Calculated properties

Crystal & Symmetry & Case & Method & Remark & E$_{form}$ [eV atom⁻¹] \\
\hline
ordered GeS$_{0.25}$Se$_{0.25}$Te$_{0.5}$ & Pm, No. 6 & - & DFT-LDA & - & -0.14 \\
Rb$_{3}$Cs$_{3}$Cl$_{3}$IBr$_{2}$ & Cmm2, No. 35 & - & r²SCAN & doubtful: it includes the strain energy of another functional's geometry & -2.10 \\
indium gallium selenide InGa$_{2}$Se$_{3}$ & Cm, No. 8 & two-dimensional (2D) nanosheet, 1 layer thick & PET-OMat-S+D3(BJ) (machine-learned potential) & - & -0.46 \\
ordered Cd$_{0.5}$Zn$_{0.5}$WO$_{4}$ & P2, No. 3 & - & TPSS & doubtful: it includes the strain energy of another functional's geometry & -1.83 \\